Calculated properties

Task: estimate the PBEsol result for the band of the bend of CH bonded to two C and Ru (mixed with the C-C stretch of CH bonded to two C and Ru; the 3rd highest in wavenumber of 4 such; 3 modes per cell) at the reacting site after the step O-H* + Ru(EtCp)(dmpd) → O-Ru(EtCp)* + Hdmpd (dmpd = 2,4-dimethylpentadienyl) on hydroxylated (-111)-oriented monoclinic HfO2 surface with 2.3 × 10¹⁴ terminal and 2.3 × 10¹⁴ bridging OH per cm² (1.3 nm² cell) (remark: not checked against measurements; the product may have lower forms).
Answer: out-of-plane IR intensity per cell 2.7 km/mol

Q: What does r²SCAN-D4//ωB97X-D3(BJ) give for the reactant complex of the gas-phase abstraction Ti(CH3)2Cp2 + NH2 → Ti(CH2)(CH3)Cp2 + NH3 (doublet) (remark: not checked against measurements)?
A: The enthalpy minus the summed enthalpies of the isolated reactants, all at 298 K is -7.3 kJ mol⁻¹.

Q: What does LAK on r²SCAN geometries give for an O atom (bonded to 2 Ga and 1 Zn; 2.85 Å from the defect) at an O vacancy (charge +2; the missing O was bonded to 3 Ga; nearest metals Ga at 1.9 Å, Ga at 2.6 Å, Ga at 2.8 Å, Ga at 3.0 Å and Ga at 3.0 Å) in amorphous ternary oxide containing gallium and zinc in a mole ratio of 5 to 1 (remark: such values missed their lab check; a learned potential made the glass; includes a lasting rearrangement of the glass)?
A: The ¹⁷O C_Q is 5.41 MHz.

Q: What does DD-r²SCAN give for a Bi atom occupying a Sn lattice site (BiSn) in tetragonal rutile SnO2 (in its lowest form at each charge) (remark: not checked against measurements)?
A: The trace of the relaxation volume tensor for q = -1, E_F at the VBM is 15.0 Å^3, the relaxation volume at charge -1, Fermi level at the bottom of the conduction band is 6.4 Å^3, the slope of defect formation energy vs. (001) biaxial tensile strain, charge state -1, Fermi level at VBM is -220 meV/% and the dE_f/dε (uniaxial stress ∥ [100], tensile ε > 0, q = -1, E_F = E_VBM) is -44 meV/%.

Q: What does r²SCAN on HSE06 geometries give for Si on As's site next to a vacancy of As in zinc-blende GaAs [F-43m] (charge +1, spin 1/2, about Cs symmetry, nucleus: As with 4 Ga at 2.45 to 2.48 Å, 2.45 Å from the atom with the most spin) (remark: this charge is never the stable one)?
A: The C_Q(⁷⁵As) is 24.1 MHz and the spin density integrated over the atom's Voronoi cell is 0.039 electrons.

Q: What does r²SCAN+rVV10 give for a gain peak (mostly the umbrella of CH3 bonded to Al) in the infrared difference spectrum (after less before, reacting groups only, field normal to the surface, 20 cm-1 line width) of the step O-H* + AlMe3 → O-AlMe2* + CH4 on a-InGaZnO4 surface at a coverage of 6.9 OH/nm² (1.2 nm² cell) (remark: not checked against measurements; one small patch, and a learned potential made the glass; the product may have lower forms)?
A: The infrared intensity per cell of a single line as high as the gain peak is 12 km/mol.

Task: estimate the RPBE at r²SCAN's lattice result for Al on Sc's site next to Zr on Sc's site in cubic Sc2O3 [Ia-3] (charge -1, C1 symmetry).
Answer: average Al–O bond length (3 bonds of the defect Al, 80-site supercell, single k-point) 1.933 angstrom

Task: estimate the r2SCAN result for Na interstitial at the a+c mixed threading dislocation core in ZnO [P6_3mc, #186] (Burgers vector 1/3⟨11-23⟩, line along [0001], glide plane (1-100), lowest core structure found, one defect per 10.4 Å of line).
Answer: Na nearest-neighbour distance at the dislocation core (q = +1) 2.20 angstrom, q_Löwdin(Na) at the dislocation core, defect charge q = +1 0.66 e, core-centre distance of the minimum-energy site, charge +1 3.2 angstrom and excess Voronoi volume of its most stable site in the clean dislocation core, for charge state +1 2.6 %